Calculated properties

* 4H-SiC: DFT (LDA) energy per atom referenced to the R3m structure -0.44 meV atom⁻¹